{"compound": "CsCl-type LuZn", "method": "r2SCAN", "room-temperature resistivity [micro-ohm cm]": 20}
{"compound": "Nb2Ta4Mo3 intermetallic", "space_group": "P-3m1", "system": "cell parameters taken from Nb2W4Mo3", "method": "r2SCAN", "room-temperature resistivity [micro-ohm cm]": 10}
{"compound": "V3W2Al intermetallic", "space_group": "P4/mmm", "method": "PBEsol", "room-temperature resistivity [micro-ohm cm]": 33}
{"compound": "Hf2CTe", "space_group": "R-3m", "method": "r2SCAN", "room-temperature resistivity [micro-ohm cm]": 37}
{"compound": "CaAgZn2 intermetallic", "space_group": "R-3m", "method": "PBEsol", "room-temperature resistivity [micro-ohm cm]": 16}
{"compound": "Zr2RuSi2", "space_group": "Immm", "method": "PBEsol", "room-temperature resistivity [micro-ohm cm]": 37}
{"compound": "Ta2Zr2VN5", "space_group": "P-6m2", "system": "on the lattice of Ta2Nb2VN5", "method": "PBEsol", "room-temperature resistivity [micro-ohm cm]": 28}
{"compound": "SrRu2GeP", "space_group": "I4mm", "method": "r2SCAN", "room-temperature resistivity [micro-ohm cm]": 23}
{"compound": "TaMo2", "space_group": "Cmme", "method": "r2SCAN", "room-temperature resistivity [micro-ohm cm]": 7}
{"compound": "BaInGe", "space_group": "C2/m", "method": "r2SCAN", "remark": "doubtful", "room-temperature resistivity [micro-ohm cm]": 69}
{"compound": "ordered Nb2Si0.5Ge0.5C", "space_group": "P-6m2", "method": "PBEsol", "room-temperature resistivity [micro-ohm cm]": 20}
{"compound": "SrGaSi (strontium gallium silicide)", "space_group": "I4_1md", "method": "r2SCAN", "room-temperature resistivity [micro-ohm cm]": 85}
{"compound": "Ti3VC2Ga2", "space_group": "P3m1", "method": "PBEsol", "room-temperature resistivity [micro-ohm cm]": 29}
{"compound": "TiNb2TaC4 (titanium niobium tantalum carbide)", "space_group": "Pmmm", "method": "r2SCAN", "room-temperature resistivity [micro-ohm cm]": 20}
{"compound": "TaNbInC", "space_group": "P-6m2", "method": "PBEsol", "room-temperature resistivity [micro-ohm cm]": 20}
{"compound": "MgSc2Pt2 intermetallic", "space_group": "Immm", "method": "PBEsol", "room-temperature resistivity [micro-ohm cm]": 32}
{"compound": "V6PtCd intermetallic", "space_group": "Pm-3", "method": "r2SCAN", "remark": "doubtful", "room-temperature resistivity [micro-ohm cm]": 141}
{"compound": "Mg3AuAl3Si2 (magnesium gold aluminum silicide)", "space_group": "P-62m", "method": "r2SCAN", "room-temperature resistivity [micro-ohm cm]": 22}
{"compound": "LaZnSi", "space_group": "I-4m2", "system": "on the lattice of LaAuSi", "method": "PBEsol", "room-temperature resistivity [micro-ohm cm]": 113}
{"compound": "PtRh3", "space_group": "Pmm2", "system": "on the lattice of PtAu3", "method": "PBEsol", "remark": "doubtful", "room-temperature resistivity [micro-ohm cm]": 36}
{"compound": "MoCo2B4 (molybdenum cobalt boride)", "space_group": "Immm", "method": "r2SCAN", "room-temperature resistivity [micro-ohm cm]": 11}
{"compound": "NbRh7 intermetallic", "space_group": "Fm-3m", "method": "PBEsol", "room-temperature resistivity [micro-ohm cm]": 10}
{"compound": "SrAuZn2Sn intermetallic", "space_group": "Imm2", "method": "r2SCAN", "room-temperature resistivity [micro-ohm cm]": 24}
{"compound": "CuSbSe", "space_group": "Pmn2_1", "method": "r2SCAN", "room-temperature resistivity [micro-ohm cm]": 47}